Simulation summary

According to rev-vdW-DF2, solid Co(acac)3 (molecular crystal, space group P21/c, 4 formula units per primitive cell) has a mean Co-O bond length of 1.889 Å, a shortest intermolecular O-H contact of 2.32 Å, a shortest intermolecular H-H contact of 2.17 Å, a shortest intermolecular C-H contact of 2.75 Å and a shortest intermolecular Co-C contact of 4.32 Å. According to rev-vdW-DF2, solid Co(C8H5F3NO)3 (C8H5F3NO has SMILES [O-]C(=Cc1ccccn1)C(F)(F)F) (molecular crystal, space group P21/c, 4 formula units per primitive cell) has a mean Co-O bond length of 1.902 Å, a mean Co-N bond length of 1.952 Å, a shortest intermolecular F-H contact of 2.42 Å, a shortest intermolecular C-C contact of 3.31 Å, a shortest intermolecular O-H contact of 2.50 Å and a shortest intermolecular Co-C contact of 4.33 Å.